Calculated properties

According to rev-vdW-DF2//r²SCAN+rVV10, the reaction SnCl4(g) → SnCl3* + Cl* (dissociative adsorption) at neighbouring atoms of two dimers in one row (bare Si and bare Si) on otherwise hydrogen-terminated Si(001) 2x1 surface (2.36 nm² cell) (remark: not checked against measurements) has an energy of reaction, from isolated reactants to product of -3.41 eV.
According to r²SCAN+rVV10, the etch step *MoOF + *F → MoOF2(g) (the Mo is an adatom, and takes F from the terrace) on Mo(110) + 0.9 F nm⁻² (terrace) (1.12 nm² cell) (remark: not checked against measurements; the open-shell product is less sure) has a ΔE to the separated products of 5.12 eV and an energy to desorb the gaseous product of 4.59 eV.
At the r²SCAN+rVV10 level, the reaction Hf(NMe2)4 → Hf(NMe2)3* + NMe2* (Hf(NMe2)4 = tetrakis(dimethylamido)hafnium) at a full inhibitor layer of bis(dimethylamino)dimethylsilane (bound by SiMe2(NMe2)2 → SiC4H12N* + C2H6N*; 1.3 per nm²) on clean C54-TiSi₂(001) (1.57 nm² cell) (remark: not checked against measurements; a product has no bond to the surface, and might desorb; the inhibitors move aside, over an unknown barrier; the slab has a lower form) shows a reaction energy to the adsorbed products, relative to the separated reactants of 1.76 eV.
According to r²SCAN+rVV10//rev-vdW-DF2, the elementary step CH₃C(CH)CH₂* + * → CH₃CCH* + CH₂* on Cu(111) (remark: not checked against measurements) has a reaction energy for separately adsorbed reactants and products of 0.94 eV.
At the RPBE//rev-vdW-DF2 level, the reaction CH2CHCHC* → CHCHCHC* + H* on Ir(211) (remark: not checked against measurements) shows a reaction energy for separately adsorbed reactants and products of -0.28 eV.
At the rev-vdW-DF2 level, the reaction Ni(tmeda)Cl2* → Ni(tmeda)Cl* + Cl* on Ni/Si-terminated NiSi(111) (tmeda: tetramethylethylenediamine) (remark: this method puts whole depositions too far uphill) shows a reaction energy for separately adsorbed reactants and products of -2.12 eV.
According to RPBE//rev-vdW-DF2, the loss of one H atom from adsorbed BHOH to the Ru(0001) surface, leaving BOH* and H* (remark: not checked against measurements; a bond is so stretched that an adsorbate may be little more than its pieces) has a reaction energy for separately adsorbed reactants and products of -0.16 eV.
According to rev-vdW-DF2, the dissociation of adsorbed NiI into adsorbed Ni and I on Ni(111) (remark: this method puts whole depositions too far uphill) has a reaction energy for separately adsorbed reactants and products of 0.05 eV.
At the r²SCAN+rVV10//rev-vdW-DF2 level, breakdown of CH₃OH already adsorbed on N/Ti-terminated TiN(100) into CH₃* and OH* (remark: not checked against measurements) shows a reaction energy for separately adsorbed reactants and products of -1.07 eV.
At the rev-vdW-DF2//r²SCAN+rVV10 level, the reaction OH* + MeSO3H → O3SMe* + H2O (MeSO3H = methanesulfonic acid) on amorphous SiO2 with 4.1 OH per nm² (1.45 nm² cell) (remark: not checked against measurements; one patch of a glass that a learned potential made; the slab has a lower form) shows a reaction energy to the adsorbed products, relative to the separated reactants of -0.70 eV, a ΔE_rxn (separated reactants → separated products) of -0.35 eV and a ΔE_des (gaseous product) of 0.35 eV.
According to RPBE//rev-vdW-DF2, the splitting of surface-bound AlH₃(N(CH₃)₃) into surface-bound AlH₃ and N(CH₃)₃ fragments on the (0001) face of cobalt (remark: this method puts whole depositions too far uphill) has a reaction energy for separately adsorbed reactants and products of 1.25 eV.
At the RPBE//rev-vdW-DF2 level, the reaction Al(EtCp)(CH3)* → Al(CH3)* + (EtCp)* on Al/Ir-terminated IrAl(110) (remark: this method puts whole depositions too far uphill) shows a reaction energy for separately adsorbed reactants and products of -0.14 eV.
According to rev-vdW-DF2, the reaction COOH* → CO* + OH* on Pt(111) (remark: not checked against measurements) has a reaction energy for separately adsorbed reactants and products of 0.13 eV.
At the rev-vdW-DF2//r²SCAN+rVV10 level, the reaction Mo(CO)5* + H2 → Mo(CO)4(H2)* + CO on hydroxylated monoclinic ZrO2(-111), with 4.5 bridging OH per nm², carrying the product of Mo(CO)6 → Mo(CO)5* + CO (1.33 nm² cell) (remark: not checked against measurements) shows a reaction energy to the adsorbed products, relative to the separated reactants of 0.94 eV, a ΔE_rxn (separated reactants → separated products) of 1.10 eV and a ΔE_des (gaseous product) of 0.16 eV.
At the HSE06-D3(BJ)//r²SCAN+rVV10 level, the reaction N-H* + Ru(EtCp)2 → N-Ru(EtCp)* + EtCpH (Ru(EtCp)2 = bis(ethylcyclopentadienyl)ruthenium) at a full inhibitor layer of butyltrihydroxysilane (bound by Si(nBu)(OH)3 + NH2* → SiC4H11O3* + NH3; 3.4 per nm²), less one molecule per cell, on non-crystalline Si₃N₄ with 4.3 surface NH₂ and 4.3 surface NH per square nanometer (1.16 nm² cell) (remark: not checked against measurements; its edge-sharing tetrahedra may be unusually reactive; one patch of a glass that a learned potential made; the reference layer relaxed to a lower form; the separated products may be too high; the slab has a lower form) shows a ΔE_rxn (separated reactants → separated products) of 2.35 eV.
According to rev-vdW-DF2//r²SCAN+rVV10, the reaction Mo(cht)(CO)3 → Mo(cht)(CO)2* + CO (Mo(cht)(CO)3 = tricarbonyl(cycloheptatriene)molybdenum) at a full inhibitor layer of ethanol (bound by EtOH + OH* → C2H5O* + H2O; 5.4 per nm²), less one molecule per cell, on amorphous Al₂O₃ surface with an OH density of 7.2 nm⁻² (1.11 nm² cell) (remark: not checked against measurements; a spectator ligand has slipped on or left its metal; one patch of a glass that a learned potential made; the slab has a lower form) has a reaction energy to the adsorbed products, relative to the separated reactants of 1.85 eV.